{"formula": "Br-doped 2H-WSe2 (P63/mmc) with 2.08% of Se sites substituted (6.7×10²⁰ cm⁻³)", "case": "layered bulk, neutral dopants in a periodic supercell, undoped r2SCAN+rVV10 lattice parameters, without SOC", "xc": "HSE06 on r²SCAN+rVV10 geometries", "remark": "not checked against measurements; its carriers are neither clearly free nor bound", "dopant-induced shift of the lowest CBM sublevel [eV]": -0.172, "fraction of conduction-band-edge spectral weight in the lowest of the split levels [%]": 43, "doping-induced energy shift of the second level from the bottom of the split CB edge manifold [eV]": -0.022, "CB-edge spectral weight in the 2nd-lowest split level [%]": 44, "doping-induced shift of the third-lowest CBM sublevel [eV]": 0.054, "spectral weight of the third-lowest component of the split conduction band edge [%]": 8}
{"formula": "heavily sulfur-doped GaSb (F-43m, 1.1×10²¹ dopant atoms/cm³ on 6.25% of the antimony sites)", "case": "neutral dopants in a periodic supercell, lattice constants fixed at the undoped r2SCAN+rVV10 values, without SOC", "xc": "HSE06 on r²SCAN geometries", "remark": "not checked against measurements", "dopant-induced shift of the lowest CBM sublevel [eV]": -0.520, "fraction of conduction-band-edge spectral weight in the lowest of the split levels [%]": 79, "doping-induced energy shift of the second level from the bottom of the split CB edge manifold [eV]": 0.796, "CB-edge spectral weight in the 2nd-lowest split level [%]": 12}
{"formula": "crystalline silicon (Fd-3m) with 3.9×10²⁰ cm⁻³ of selenium impurities occupying 0.781% of the lattice sites", "case": "neutral dopants on a regular lattice, r2SCAN cell of the dopant-free crystal, SOC off", "xc": "LAK on r²SCAN geometries", "remark": "not checked against measurements; its carriers are neither clearly free nor bound; the conduction band edge is ill-defined", "dopant-induced shift of the lowest CBM sublevel [eV]": -0.210, "fraction of conduction-band-edge spectral weight in the lowest of the split levels [%]": 44, "doping-induced energy shift of the second level from the bottom of the split CB edge manifold [eV]": 0.031, "CB-edge spectral weight in the 2nd-lowest split level [%]": 33, "doping-induced shift of the third-lowest CBM sublevel [eV]": 0.197, "spectral weight of the third-lowest component of the split conduction band edge [%]": 22}
{"formula": "heavily doped InGaZnO4 (R3m) in which 3.1×10²¹ antimony atoms per cm³ replace 25% of the gallium atoms", "case": "ordered uncharged dopants of point symmetry m, crystal with separate gallium and zinc layers, r2SCAN-optimized lattice of the undoped material, spin-orbit effects ignored", "xc": "TASK on r²SCAN geometries", "remark": "not checked against measurements", "dopant-induced shift of the lowest CBM sublevel [eV]": -3.046, "fraction of conduction-band-edge spectral weight in the lowest of the split levels [%]": 7, "doping-induced energy shift of the second level from the bottom of the split CB edge manifold [eV]": 0.819, "CB-edge spectral weight in the 2nd-lowest split level [%]": 69}
{"formula": "SiC (polytype 4H, P63mc) with 7.6×10²⁰ cm⁻³ of V impurities at 1.56% occupancy of the Si sublattice", "case": "neutral dopant in a periodic supercell, quasi-cubic site with 4 C neighbors, undoped r2SCAN lattice parameters, Cs site symmetry, without SOC", "xc": "DFT-r2SCAN", "remark": "not checked against measurements; another form is close in energy, and other methods may prefer it", "ΔE on doping (lowest sublevel of the split CB edge, majority spin) [eV]": -0.195, "spectral weight of the lowest majority-spin level of the split conduction band minimum [%]": 12, "change in energy on doping of the second-lowest component of the split majority-spin conduction band edge [eV]": -0.153, "spectral weight of level 2 (second-lowest in energy) of the split conduction band edge, majority spin [%]": 16, "doping-induced energy shift of the 3rd-lowest sublevel of the split conduction band edge, majority spin [eV]": -0.040, "w3 of the split conduction band minimum (majority spin) [%]": 28}
{"formula": "heavily carbon-doped AlSb (F-43m, 1.1×10²¹ dopant atoms/cm³ on 6.25% of the aluminum sites)", "case": "neutral dopants in a periodic supercell, lattice constants fixed at the undoped r2SCAN+rVV10 values, without SOC", "xc": "TASK on r²SCAN geometries", "remark": "not checked against measurements", "ΔE on doping (lowest sublevel of the split CB edge, majority spin) [eV]": -0.091, "spectral weight of the lowest majority-spin level of the split conduction band minimum [%]": 73, "change in energy on doping of the second-lowest component of the split majority-spin conduction band edge [eV]": 0.339, "spectral weight of level 2 (second-lowest in energy) of the split conduction band edge, majority spin [%]": 14}